Computed values

SrZrTeO₆ (101̄1) (#149) by r2SCAN (remark: may be polar) -> γ_surf 0.98 J m-2
Ag₂HgGeSeS₃ (010) (#8) by r2SCAN -> γ_surf 0.34 J m-2
SrAcGaTiO₆ (112) (#11) by r2SCAN -> γ_surf 1.33 J m-2
Au₂Zn₃ (110) (#139) by r2SCAN -> γ_surf 0.65 J m-2
PbSn₂GeTe₄ (111) (#6) by r2SCAN+rVV10 (remark: perhaps lowered by a distortion) -> γ_surf 0.37 J m-2
Bi₄As₄O₁₁S (101̄) (#7) by r2SCAN+D4 -> γ_surf 0.54 J m-2
ordered Hf₀.₅Zr₀.₅B₂ (101̄2) (#191) by r2SCAN -> γ_surf 3.02 J m-2
rubidium trimolybdate (100) (#15) by r2SCAN -> γ_surf 0.20 J m-2
Ni₃P₂ (201) (#12), no spin by r2SCAN -> γ_surf 0.95 J m-2
GdNbO₃ (011) (#29) by r2SCAN (remark: may be polar) -> γ_surf 1.59 J m-2
Ca₃Mg₆SnGeSi₃ (123̄3) (#173) by r2SCAN (remark: may be polar) -> γ_surf 0.97 J m-2
LaInSb2 (P21/m), (11-1) surface by r2SCAN+rVV10 (remark: perhaps lowered by a distortion) -> γ_surf 0.78 J m-2
FeAu2RhO4 (R-3m), (10-11) surface by r2SCAN+U -> γ_surf 1.14 J m-2
Sc₂B₂C (112̄6) (#166) by r2SCAN -> γ_surf 1.93 J m-2
Ta₂MoTcNi₂B₄ (001) (#25), no spin by r2SCAN -> γ_surf 3.47 J m-2
imiterite (Ag₂HgS₂), (021)-oriented surface by r2SCAN -> γ_surf 0.31 J m-2
Zn4SbTe2I (I-42m), (101) surface by r2SCAN (remark: may be polar) -> γ_surf 0.40 J m-2
Ga2AsTe (P-3m1), (0001) surface by r2SCAN+rVV10 -> γ_surf 0.13 J m-2
PbS2 (P2), (101) surface by r2SCAN+rVV10 (remark: perhaps lowered by a distortion) -> γ_surf 0.38 J m-2
RbTlGa2Te3 (C2/m), (11-1) surface by r2SCAN+rVV10 -> γ_surf 0.37 J m-2
gallium phosphide (201) (#136) by r2SCAN -> γ_surf 0.79 J m-2; vs experiment: GaP (F-43m): surface energy = 2 J/m² (single crystal, (111) face, indentation bend fracture)
BeMoN₂ (0001) (#186) by r2SCAN+rVV10 (remark: may be polar) -> γ_surf 2.98 J m-2
Li₅MgHf₁₈N₂₄ (101̄3) (#164) by r2SCAN -> γ_surf 1.86 J m-2
silicon sesquioxide (101̄2) (#190) by r2SCAN -> γ_surf 1.52 J m-2